N3Nb2Ta (space group Cm) | LAK (remark: doubtful: it includes the strain energy of another functional's geometry) | heat of formation -1.27 eV atom⁻¹
CHfN2V2 (space group P3m1) | PET-OMAD-S (machine-learned potential) | heat of formation -1.14 eV atom⁻¹
SrAu2 (space group P6/mmm) | PET-OMAD-S (machine-learned potential) | heat of formation -0.66 eV atom⁻¹
sodium lanthanum titanate (NaLaTi2O6) (space group Fm-3m) | LAK (remark: doubtful: it includes the strain energy of another functional's geometry) | heat of formation -3.38 eV atom⁻¹